Simulation summary

Calculations on an H-occupied O vacancy in amorphous Ga-Zn oxide with Ga:Zn = 1:1 (mean over sites, Fermi level at the conduction band minimum, against ½O2 and ½H2) with hybrid DFT (HSE06) (remark: a learned potential made the glass; not checked against measurements) yield a formation energy (charge +1) of 3.92 eV.
With TASK on r2SCAN geometries, we obtain for heavily doped InAs (F-43m) with 3.12% substitution of As by Ge ([Ge] = 5.6×10²⁰ cm⁻³) (periodic array of neutral dopants, at the undoped r2SCAN+rVV10 lattice, no spin-orbit coupling) (remark: not checked against measurements) a band velocity relative to the undoped band's (corrected for the array's band folding, at the Fermi surface) of 1.01, a spectral weight kept by the unfolded band (at the Fermi surface) of 84 %, a share of the band on Ge (at the Fermi surface) of 8.7 % and a share of the band on the replaced atom before doping (at the Fermi surface) of 2.3 %.
Calculations on the O-Ge pair (ON–GeSi) in beta-Si₃N₄ (space group P6₃/m, no. 176) (charge -1, Cs symmetry) with PBEsol at r2SCAN's lattice yield a mean distance from O to 2 Si neighbours (for the defect's O) of 1.642 Å.
With ωB97X-D3(BJ), we obtain for an intermediate of the gas-phase ligand exchange Rh(hfac)(CO)2 + AlH3 → RhH(CO)2 + AlH2(hfac) (singlet, with both the old and the new bonds; hfac: hexafluoroacetylacetonate) a Al-O distance (bond that the reaction forms) of 1.84 Å and a Al-O Mayer bond order (bond that the reaction forms) of 0.66.
With rev-vdW-DF2, we obtain for the reaction cyclo[CCCHCHCH]* → CHCHCCCH* on Co/Si-terminated CoSi(100) precovered with 16.2 Si per nm² (1.17 nm² cell) (remark: not checked against measurements; the surface itself rearranges; the layer rearranges into a lower form than its reference; an adsorbed state may be short-lived; the layer is metastable) a reaction energy (each species adsorbed separately) of 1.33 eV.
Calculations on CH₃(ads) → CH₂(ads) + H(ads) on Al-terminated RuAl(100) with harmonic transition-state theory on rev-vdW-DF2 (remark: this method missed its lab check on barriers) yield a log10 of the forward rate constant in s⁻¹ (200 °C) of -7.1, a log10 of the forward rate constant in s⁻¹ (300 °C) of -3.8, a log10 of the forward rate constant in s⁻¹ (400 °C) of -1.4 and a log10 of the backward rate constant in s⁻¹ (300 °C, per site at unit coverages) of 3.2.
Calculations on a Mo dopant on a B site (MoB) in cubic BN (space group F4̄3m, no. 216) (with the pure elements as reservoirs) with rev-vdW-DF2 with HSE06 band edges (remark: not converged with the cell's size; not checked against measurements) yield a formation energy with Fermi level in mid gap of 10.80 eV and a most stable charge with Fermi level in mid gap of 1 e.
With r2SCAN+rVV10, we obtain for the reaction 1/2 Cl2(g) → Cl(surface) on ruthenium (0001) surface, bare before adsorption, with 7.9 × 10¹⁴ Cl atoms/cm² adsorbed (0.76 nm² cell) (remark: this method missed its lab check) a mean reaction energy (from zero up to this coverage) of -2.48 eV and a mean reaction energy (from 5.3 per nm² up to this coverage) of -1.74 eV.
With LAK on r2SCAN geometries, we obtain for heavily doped GaAs (F-43m) with 1.56% substitution of As by S ([S] = 3.4×10²⁰ cm⁻³) (periodic array of neutral dopants, at the undoped r2SCAN lattice, no spin-orbit coupling) (remark: the same calculation in HSE06 missed its lab check; the sampled k-points may miss some valleys) an optical effective mass of the electrons of 0.193 m_e and a unscreened plasma energy of 1.56 eV.
Calculations on the isolated neutral Sc–W diatomic system (lowest electronic state found, positive if the W end is positive) with scalar-relativistic r2SCAN yield a dipole moment (0.3 Å apart) of 1.94 D, a dipole moment (0.35 Å apart) of 2.01 D, a dipole moment (0.4 Å apart) of 1.50 D, a dipole moment (0.45 Å apart) of 0.52 D, a dipole moment (0.5 Å apart) of -0.73 D and a dipole moment (0.6 Å apart) of -1.65 D.
With hybrid DFT (HSE06), we obtain for an Au dopant on a Ga site (AuGa) in monoclinic ZnGaInO₄ (space group P2/m, no. 10) (Ga and Zn ordered in rows, charge +1, spin 1/2, about Cs symmetry) a net spin on all the Au atoms of 0.24 electrons, a net spin on all the Ga atoms of -0.01 electrons, a net spin on all the In atoms of 0.00 electrons, a net spin on all the O atoms of 0.74 electrons and a net spin on all the Zn atoms of 0.03 electrons.
Calculations on peracetic acid oxidation of the Ge–Ge bond of the Ge model cluster GeF₃–GeH₃ in water (3 further explicit waters, etchant at 1 mol/L, multistep oxidation) with LC-ωPBE-D3(BJ)/SMD//B3LYP-D4 (remark: this method missed its lab check; in ωB97M-V/SMD it lies below a neighboring minimum, so is no barrier from that side) yield a Gibbs energy of the second transition state relative to the separated reactants (H transfer, 25 °C) of 34.4 kJ/mol.
Calculations on the silver impurity at a Σ13 (510)/[001] symmetric tilt grain boundary in face-centered cubic copper (1.02 solute atoms per nm²) with RPBE (remark: the same calculation in r2SCAN missed its lab check) yield a segregation energy from its most stable site in bulk Cu (negative if bound) (most stable site) of -0.75 eV.
With RPBE ΔSCF on r2SCAN+rVV10 geometries, we obtain for a Ti atom (bonded to 4 Cl, and to Si of the surface) of intact adsorbed TiCl4 on clean NiSi(010) surface (indexed in Pnma with b as the shortest axis) (coverage 0.89 per nm²) (remark: its lab check passed, but had no case like this; the thin slab distorts; the surface is metastable, as it has a lower form; may be in another magnetic state; its calibration, in a metal, may not carry over; at best metastable, as a reacted form is lower; less sure for a transition metal in a compound) a core-level Ti 2p3/2 binding energy (from the Fermi level, calibrated to one measured line) of 454.16 eV.
With PBE0-D3(BJ)//ωB97X-D3(BJ), we obtain for gaseous AsOCl3 (name: trichlorooxoarsenic) (remark: not checked against measurements) a vertical ionization energy of 11.19 eV, an adiabatic ionization energy of 10.50 eV, a vertical electron affinity of 1.55 eV, an adiabatic electron affinity of 2.89 eV and an anion vertical detachment energy of 4.17 eV.
Calculations on the band of the O-H stretch of hydrogen-bonded OH bonded to two Hf (2 modes per cell) at the reacting site before the step O-H* + HfBr4 → O-HfBr3* + HBr on hydroxylated monoclinic HfO2(-111), with 2.3 terminal OH and 2.3 bridging OH per nm² (1.3 nm² cell) with DFT (PBEsol) yield a mean length of the stretching bonds of 1.030 Å.
Calculations on gaseous TaCl4(NEtMe) (name: tetrachloro(ethylmethylamido)tantalum) with PBE0-D3(BJ)//ωB97X-D3(BJ) (remark: not checked against measurements) yield a vertical ionization energy of 9.43 eV, a vertical electron affinity of 1.64 eV, an adiabatic electron affinity of 1.90 eV and an anion vertical detachment energy of 2.30 eV.
Calculations on the gas-phase reaction [PbCl2]2 → 2 PbCl2 with a collision-limit estimate on ωB97M(2)//PBE0-D3(BJ) (remark: not checked against measurements) yield a log10 of an upper bound on the high-pressure rate constant in s⁻¹ (200 °C) of 4.2, a log10 of an upper bound on the high-pressure rate constant in s⁻¹ (300 °C) of 6.7 and a log10 of an upper bound on the high-pressure rate constant in s⁻¹ (400 °C) of 8.4.
Calculations on an O atom (neighbours In at 2.06 Å (which has 5 O), In at 2.08 Å (6 O), In at 2.18 Å (5 O)) in amorphous In-Ga-Zn oxide (In:Ga:Zn = 10:1:1) (defect-free, quenched sample 3, 1 eV broadening, energy scale calibrated to ZnO's measured peak) with r2SCAN with half a core hole (remark: such values missed their lab check; a learned potential made the glass) yield an onset of the O K-edge absorption (where the cross-section reaches 0.25 Mb) of 531.02 eV, a centroid of the O K-edge absorption (over 528 to 548 eV) of 538.31 eV, a peak energy of the O K-edge absorption (1st of 4 peaks) of 533.2 eV, a peak energy of the O K-edge absorption (2nd of 4 peaks) of 536.1 eV, a peak energy of the O K-edge absorption (3rd of 4 peaks) of 540.6 eV and a peak energy of the O K-edge absorption (4th of 4 peaks) of 544.2 eV.
With HSE06-D3(BJ)//r2SCAN+rVV10, we obtain for the reaction O-H* + MoOCl4 → O-MoCl4(OH)* on SiOCH, modeled as methylated amorphous SiO₂ with 2.8 Si-CH₃ and 1.4 OH per nm² (1.45 nm² cell) (remark: r2SCAN+rVV10 missed its lab check on barriers; one patch of a glass that a learned potential made; the slab may have a lower form) an activation barrier (from the adsorbed state) of 1.57 eV and a transition-state energy (relative to the separated reactants) of 0.67 eV.
Calculations on a Ni antisite on the Al site (NiAl) in orthorhombic Al₃Ni₅ (space group Cmmm, no. 65) (the 4j Al site, with the a axis shorter than b) with RPBE + dilute-defect thermodynamics (remark: not checked against measurements) yield an effective formation energy at low temperature (stoichiometric crystal) of 0.94 eV.
Calculations on AlCl₃/GaN(101̄0) with Ga–F capping on every top Ga and N–H capping on every top N (coverage 1.01 per nm², intact) with RPBE-D3//r2SCAN+rVV10 (remark: not checked against measurements; counts from the monomer, though the vapour can be largely dimers; at best metastable, as a reacted form is lower in r2SCAN+rVV10) yield an adsorption energy (negative if bound) of -1.34 eV.
With r2SCAN molecular dynamics, we obtain for the recoil ejection of Br from the surface of clean Si(100)-p(2×2) buckled-dimer surface after addition of 0.8 HBr per nm² (kick along the outward normal to the Br atom, which has 1 Br-Si bond to the surface and is outermost, 1.18 nm² cell at 0 K) (remark: this method missed its lab check on differences between elements' cohesive energies) a threshold recoil energy of 4.77 eV and a ratio of the threshold recoil energy to the frozen-atom removal energy of 1.31.
With transition-state theory with Eckart tunneling on r2SCAN-D4//ωB97X-D3(BJ), we obtain for the gas-phase reaction Hf(CH3)2Cp2 + HOSiH2OSiH2OH → Hf(OSiH2OSiH2OH)(CH3)Cp2 + CH4 (path: proton relay through the neighboring OH; second reactant: a molecular model of a pair of neighbouring silanols; surface modeled: silica) (remark: not checked against measurements; the direct proton transfer may be lower) a log10 of the rate constant in cm³ molecule⁻¹ s⁻¹ (100 °C, high-pressure limit) of -18.0, a log10 of the rate constant in cm³ molecule⁻¹ s⁻¹ (200 °C, high-pressure limit) of -17.9, a log10 of the rate constant in cm³ molecule⁻¹ s⁻¹ (300 °C, high-pressure limit) of -17.9 and a log10 of the rate constant in cm³ molecule⁻¹ s⁻¹ (400 °C, high-pressure limit) of -17.8.